Bi2 O1 Sr4 [I4/mmm, tetragonal] was studied in r²SCAN, where its highest zone-centre vibration of the computed cell equals 278.4 cm⁻¹.

Within HSEsol, B1 cadmium sulphide is found to have a highest zone-centre vibration of the computed cell of 263.5 cm⁻¹.

Within PET-OMat-S (machine-learned potential), Ag3 Au1 La1 [Imm2, orthorhombic] is found to have a highest zone-centre vibration of the computed cell of 180.3 cm⁻¹.

O4 Sn1 W1 [Cmmm, orthorhombic] was studied in PET-OMat-S (machine-learned potential) (remark: doubtful: it relaxed to a cell whose proportions differ from the given one's by over 8%), where its highest zone-centre vibration of the computed cell equals 717.3 cm⁻¹.

Within r²SCAN, H2 N1 Na1 [Pmmn, orthorhombic] is found to have a highest zone-centre vibration of the computed cell of 3454 cm⁻¹.

Within GGA-PBEsol, MgS [F-43m] is found to have a highest zone-centre vibration of the computed cell of 340.8 cm⁻¹.

CsAuBr2 [C2/m] was studied in r²SCAN, where its highest zone-centre vibration of the computed cell equals 246.1 cm⁻¹.

Ag3 S2 Sb1 Te2 [C2, monoclinic] was studied in r²SCAN, where its highest zone-centre vibration of the computed cell equals 317.4 cm⁻¹.

Within GGA-PBEsol, Sr4Br7Cl [P-43m] is found to have a highest zone-centre vibration of the computed cell of 144.0 cm⁻¹ and an energy of mixing from SrCl2 and SrBr2 in the Fm-3m structure of 6.098 meV/atom.

Within GGA-PBEsol, antimony(III) oxide (Sb2O3) [Pccn, orthorhombic] is found to have a highest zone-centre vibration of the computed cell of 656.5 cm⁻¹.

Within HSE06+D3, Be4 Br6 Cl1 I1 [P1, triclinic] is found to have a highest zone-centre vibration of the computed cell of 626.4 cm⁻¹ and an energy of mixing from Be2Br3I and Be2Br3Cl in the Cm structure of 1.924 meV/atom.

Sr2PbO4 [Pbam] was studied in MACE-MPA-0 (machine-learned potential), where its highest zone-centre vibration of the computed cell equals 508.8 cm⁻¹.

Ga1 In1 N2 [P-4m2, tetragonal] was studied in r²SCAN, where its highest zone-centre vibration of the computed cell equals 627.7 cm⁻¹ and its energy of mixing from GaN and InN in the F-43m structure equals 51.47 meV/atom.

Within GGA-PBEsol, Mg1 S2 [Pa-3, cubic] is found to have a highest zone-centre vibration of the computed cell of 490.8 cm⁻¹.

Within LDA, cubic YOH [F-43m, cubic] is found to have a highest zone-centre vibration of the computed cell of 1103 cm⁻¹.

Cd1 S2 Se1 Te1 Zn3 [Cm, monoclinic] was studied in HSE, where its highest zone-centre vibration of the computed cell equals 282.8 cm⁻¹ and its energy of mixing from CdZn3S3Te and CdZn3Se3Te in the Cm structure equals 5.477 meV/atom.

Within HSE, Ge4 Si1 Sn5 [I-4, tetragonal] is found to have a highest zone-centre vibration of the computed cell of 336.4 cm⁻¹ and an energy of mixing from Ge9Si and Sn9Si in the I-4 structure of 33.35 meV/atom.

Within MACE-MPA-0 (machine-learned potential), As2 Ga4 N1 P1 [Pm, monoclinic] is found to have a highest zone-centre vibration of the computed cell of 409.0 cm⁻¹ and an energy of mixing from Ga2NAs and Ga2PAs in the Pmc21 structure of 31.21 meV/atom.

NaLiPbGeS4 [I-4] was studied in PBE0, where its highest zone-centre vibration of the computed cell equals 397.5 cm⁻¹.

Al1 As1 Ga2 In4 Sb6 [Cm, monoclinic] was studied in r²SCAN, where its highest zone-centre vibration of the computed cell equals 308.5 cm⁻¹ and its energy of mixing from Ga6AlAsSb6 and In6AlAsSb6 in the Imm2 structure equals 6.666 meV/atom.

K1 O2 Rb1 [C2/c, monoclinic] was studied in r²SCAN, where its highest zone-centre vibration of the computed cell equals 834.0 cm⁻¹.

In2Al2SSe3 [Cm] was studied in HSE06+D3, where its highest zone-centre vibration of the computed cell equals 388.7 cm⁻¹.

B1 C1 Ga1 Rh2 Y1 [Fmm2, orthorhombic] was studied in PET-MAD-S 1.6 (machine-learned potential), where its highest zone-centre vibration of the computed cell equals 1097 cm⁻¹.

As1 Sc2 Te1 [C2/m, monoclinic] was studied in PET-MAD-S 1.6 (machine-learned potential), where its highest zone-centre vibration of the computed cell equals 246.5 cm⁻¹.